Simulation summary

Within HISS + one-dimensional multiphonon theory with HSE06 coupling, a cadmium substitutional on silicon in 4H-SiC (h configuration on the Si sublattice, M(q = +1) = 3 μ_B, M(q = 0) = 2 μ_B) (remark: other routes probably dominate; depends on where the coupling is taken; such values missed their lab check badly, and real capture can be far faster) is found to have a direct multiphonon capture cross-section at 300 K (hole capture at charge 0) of 1.9e-18 cm².
The zirconium–hydrogen complex (Zr(Hf)–H(i)) in monoclinic HfO2 (net spin moment: 1 μB for charge 0, 0 μB for charge -1, metastable defect configuration for charge -1) was studied in HSE06 + one-dimensional multiphonon theory (remark: one charge is never the lowest (negative U); a lower electronic state was found; near or past the s-wave limit, so it only shows fast capture; such values missed their lab check badly, and real capture can be far faster), where its direct multiphonon capture cross-section at 300 K (electron capture at charge 0) equals 1.7e-15 cm², its direct multiphonon capture cross-section at 150 K (electron capture at charge 0) equals 6.9e-16 cm², its direct multiphonon capture cross-section at 450 K (electron capture at charge 0) equals 2.9e-15 cm², its direct multiphonon capture coefficient at 300 K (electron capture at charge 0) equals 1.6e-08 cm³/s and its activation energy of the capture cross-section near 300 K (electron capture at charge 0) equals 0.04 eV.